{"compound": "pristine Cu(110)", "system": "Si atom (in ClH2Si; bonded to 2 H and Cl, and to 5 Cu of the surface) of the adsorbed product of the step SiH2Cl2 → SiH2Cl* + Cl*, coverage 0.93 per nm²", "method": "r²SCAN+rVV10", "remark": "the product may have lower forms", "bond length Si-H [Å]": 1.62, "bond length Si-Cl [Å]": 2.08, "shortest bond length Si-Cu (to the surface) [Å]": 2.34, "longest bond length Si-Cu (to the surface) [Å]": 2.66, "height above the adsorbate-free surface's top heavy atom [Å]": 1.2}
{"compound": "F-terminated m-HfO₂(-111) (18.3 F nm⁻²)", "system": "Si atom (bonded to 3 H and Si; 2.2 Å above the adsorbate-free surface's top heavy atom) of intact adsorbed Si2H6, coverage 0.76 per nm²", "method": "r²SCAN+rVV10", "remark": "the surface is metastable, as it has a lower form", "bond length Si-H [Å]": 1.48, "bond length Si-Si [Å]": 2.34}
{"compound": "θ-Al₂O₃", "space_group": "C2/m, #12", "system": "pair made of a Si-for-Al substitution and an interstitial H atom (Si(Al)–Hᵢ), charge 0, C1 symmetry", "method": "PBEsol at r²SCAN's lattice", "bond length Si-H (at the defect) [Å]": 1.518}
{"compound": "bare β-Si₃N₄ (0001) surface", "system": "surface Si atom (bonded to H and 3 N; 0.2 Å below the adsorbate-free surface's top heavy atom; one of 2 alike) beside reacted GeH4 (split into GeH3 (on N and Si) and H (on Si)), coverage 0.67 per nm²", "method": "r²SCAN+rVV10", "remark": "the surface is metastable, as it has a lower form; other products may be lower", "bond length Si-H [Å]": 1.46, "shortest bond length Si-N [Å]": 1.73, "longest bond length Si-N [Å]": 1.80}
{"compound": "bare Si₀.₅Ge₀.₅(100) in the p(2×2) buckled-dimer reconstruction", "system": "Si atom (bonded to H and 3 C) of intact adsorbed SiHMe3, coverage 0.82 per nm²", "method": "r²SCAN+rVV10", "remark": "one random arrangement of the alloy", "bond length Si-H [Å]": 1.58, "bond length Si-C [Å]": 1.85, "height above the adsorbate-free surface's top heavy atom [Å]": 2.2}
{"compound": "amorphous InGaZnO4 with 6.9 OH per nm²", "system": "Si atom (in C8H23N2Si; bonded to 2 H and 2 N, and to O of the surface) of reacted SiH2(NEt2)2 (turned into C8H23N2Si (with H from the slab, on Ga and O)), coverage 0.43 per nm²", "method": "r²SCAN+rVV10", "remark": "one small patch, and a learned potential made the glass; the surface is metastable, as it has a lower form; other products may be lower", "bond length Si-H [Å]": 1.48, "shortest bond length Si-N [Å]": 2.01, "longest bond length Si-N [Å]": 2.02, "bond length Si-O (to the surface) [Å]": 1.66, "height above the adsorbate-free surface's top heavy atom [Å]": 1.2}